SiO2 on (1-100) GaN, Ga atom (bonded to 1 H at 1.54 Å and 3 N at 1.97 to 2.01 Å; bonded to the added H; 0.7 Å into the GaN from the interface) at an N vacancy with added 2 H (charge 0; spin moment 1 μB; 0.3 Å into the amorphous SiO2 from the interface) in a stack; HSE06 hybrid DFT (remark: one small model of the interface; atoms move off their sites; a lower structure may be missing); gallium partial atomic charge (IAO scheme, ground state) 0.67 e
Al2O3 on (0001) GaN, Ga atom (bonded to 3 N at 1.91 to 1.93 Å and 1 F at 1.91 Å; bonded to the added F; 1.1 Å into the GaN from the interface at the Ga face (0001) of GaN) at an O vacancy with added 2 F (charge 0; 0.7 Å into the amorphous Al2O3 from the interface at the Ga face (0001) of GaN) in a stack; HSE06 hybrid DFT (remark: one small model of the interface; the glass has partly ordered); gallium partial atomic charge (IAO scheme, ground state) 0.99 e